DFT results

monoclinic rubidium tantalate (space group C2/m, #12) | PBEsol | average distance between Rb and its 4 nearest neighbours 2.794 Å
KRb3Ta4O12 (space group Cm, #8) | PBEsol | average distance between Rb and its 4 nearest neighbours 2.773 Å | average distance between K and its 4 nearest neighbours 2.768 Å